## trigonal Se (P3221)
PET-OMat-S+D3(BJ) (machine-learned potential) results
remark: without LO-TO splitting
highest-frequency Γ mode without LO–TO splitting: 208 cm^-1
expt.: highest zone-centre phonon 237 cm⁻¹ (trigonal, A1 mode, Raman scattering)